Computed values

Ge33S12Se34Te21 glass by r2SCAN meta-GGA (remark: a learned potential made the glass) → low-frequency dielectric constant 12.2
Si0.72H0.28 glass (ρ = 2.260 g/cm³) by r2SCAN meta-GGA (remark: a learned potential made the glass) → low-frequency dielectric constant 15.1
amorphous Zr34Hf33Ti33 oxide by r2SCAN meta-GGA (remark: a learned potential made the glass) → low-frequency dielectric constant 22.4
Ge32Si16Te52 glass by r2SCAN meta-GGA (remark: a learned potential made the glass) → low-frequency dielectric constant 22.8
Zr0.65Si0.21Mg0.14O1.86 glass by r2SCAN meta-GGA (remark: a learned potential made the glass) → low-frequency dielectric constant 16.8
Zn0.66Sn0.23Ga0.11O1.285 glass by r2SCAN meta-GGA (remark: a learned potential made the glass) → low-frequency dielectric constant 14.1
Ta0.89Ba0.06Nb0.05O2.41 glass by r2SCAN meta-GGA (remark: a learned potential made the glass) → low-frequency dielectric constant 19.3
Ge27Si20Te53 glass by r2SCAN meta-GGA (remark: a learned potential made the glass) → low-frequency dielectric constant 17.7